{"formula": "Ge₂Se₃", "sg": "P2₁/c", "xc": "r2SCAN+rVV10", "shear modulus [GPa]": 12, "Young's modulus E [GPa]": 30, "measured": "Ge2Se3 (amorphous): shear modulus = 8.86 GPa (glass, listed for glass transition range)"}
{"formula": "Ni₃IrTe₈", "sg": "C2/m", "xc": "r2SCAN+rVV10", "shear modulus [GPa]": 28, "Young's modulus E [GPa]": 71}
{"formula": "BaBe₂(PO₄)₂", "sg": "P3̄m1", "xc": "r2SCAN meta-GGA", "shear modulus [GPa]": 49, "Young's modulus E [GPa]": 125}
{"formula": "Ba₃Te₄O₁₁", "sg": "P1̄", "xc": "r2SCAN+rVV10", "shear modulus [GPa]": 19, "Young's modulus E [GPa]": 50}
{"formula": "Mn₅CuGa₄", "sg": "P4/mmm", "xc": "r2SCAN meta-GGA", "shear modulus [GPa]": 58, "Young's modulus E [GPa]": 146}
{"formula": "Cu₄ZrSe₄", "sg": "I4̄2m", "xc": "r2SCAN meta-GGA", "shear modulus [GPa]": 31, "Young's modulus E [GPa]": 81}
{"formula": "SrPbMnS₄", "sg": "Fdd2", "xc": "r2SCAN+U", "shear modulus [GPa]": 18, "Young's modulus E [GPa]": 46}
{"formula": "MnIr₄", "sg": "I4/m", "xc": "r2SCAN meta-GGA", "shear modulus [GPa]": 180, "Young's modulus E [GPa]": 449}
{"formula": "Y5Ru2O12", "sg": "C2/m", "xc": "r2SCAN meta-GGA", "shear modulus [GPa]": 74, "Young's modulus E [GPa]": 195}
{"formula": "KH", "sg": "Fm3̄m", "xc": "r2SCAN meta-GGA", "shear modulus [GPa]": 11, "Young's modulus E [GPa]": 27}
{"formula": "Ni2Sb3", "sg": "R-3c", "xc": "r2SCAN meta-GGA", "shear modulus [GPa]": 40, "Young's modulus E [GPa]": 107}
{"formula": "MgP4", "sg": "P21/c", "xc": "r2SCAN meta-GGA", "shear modulus [GPa]": 42, "Young's modulus E [GPa]": 103}